At the PBEsol level, CoPd<sub>2</sub>PtNi<sub>4</sub> in P4/mmm, tetragonal shows a magnetic moment per atom of 0.70 Bohr magnetons per atom.

According to CAM-B3LYP, ScSiSe<sub>3</sub> in R-3, rhombohedral has a calculated direct band gap of 4.976 eV.

At the HSE06 level, CoCu<sub>3</sub>In<sub>2</sub> in Cm, monoclinic shows a calculated E<sub>gap</sub> of 0.00 eV.

At the PET-OMat-S (machine-learned potential) level, La2Ni2SnSiP2 in P4mm shows an incompressibility of 79 GPa.

At the vdW-DF level, Pb7Se6Te in R3m shows a calculated E<sub>gap</sub> of 0.75 eV.

At the PBEsol level, Cu2InAlSe4 in Ama2 shows a heat of formation of -0.47 eV atom⁻¹.

At the PBEsol level, Na<sub>3</sub>PO<sub>4</sub> in I-42m, tetragonal shows a volume per atom of 13.6 Å³ per atom.

According to r²SCAN, Cu4IrNiAl6 in P4mm, no. 99 has a density of 7.213 g/cm³, a mean nearest-neighbour distance of 2.540 Å, a cell length a of 2.946 Å, a lattice parameter c of 17.69 Å and an average first-shell bond length around the Cu site of 2.664 Å.

According to r²SCAN, K2Al2S3Te in C2 (remark: doubtful) has a hole effective mass (harmonic mean over directions) of 3.119 m_e.

According to SevenNet-0 (machine-learned potential), CoIr<sub>2</sub>Pd<sub>3</sub> in R32, rhombohedral (remark: without LO-TO splitting) has a highest Γ-point phonon frequency of 192 1/cm.

At the optB86b-vdW level, CoPtNi<sub>2</sub>Si<sub>4</sub> in I4mm, tetragonal (I4mm order with 20% unlike pairs) shows a D(E) averaged from about 0.4 eV below to about 0.4 eV above E<sub>F</sub> of 0.368 states/eV per atom.

According to vdW-DF-C09, ordered ZnS<sub>0.25</sub>Se<sub>0.5</sub>Te<sub>0.25</sub> in R3m, rhombohedral (remark: doubtful: it includes the strain energy of another functional's geometry) has a heat of formation of -0.57 eV atom⁻¹.

According to r²SCAN, MoP in P6<sub>3</sub>/mmc, hexagonal (-2% biaxial strain in the (0001) plane) has a strain along the (0001) plane normal of 1.414 %.

According to optB88-vdW, KLaTa2O6 in Fm-3m has a D(E) averaged from about 0.2 eV below to about 0.2 eV above E<sub>F</sub> of 0.300 states/eV per atom.

At the PBEsol level, Fe<sub>5</sub>Sn<sub>2</sub>Si in Cmmm, orthorhombic (remark: not the ground state) shows a D(E) averaged from about 0.4 eV below to about 0.4 eV above E<sub>F</sub> of 1.029 states/eV per atom, a spin polarization ratio near the Fermi energy of 14.47 % and a highest spin moment of any atom of 2.590 μB.

At the LAK level, CsRbSnI6 in P4/nmm (remark: doubtful) shows a ΔE vs. F-43m order of -0.591 meV per atom.